Calculated properties

r2SCAN+rVV10 predicts that the band of the bend of OH bonded to Si (mixed with the Si-O stretch of OH bonded to Si; the 3rd highest in wavenumber of 4 such; one mode per cell) at the reacting site after the step O-H* + Si(nPr)(OMe)3 → O-Si(nPr)(OMe)2* + MeOH on α-cristobalite SiO2(101) with 4.9 single silanols per nm² (1.6 nm² cell) (remark: the product may have lower forms) has an assigned motion's contribution to the vibrational band of 45 %.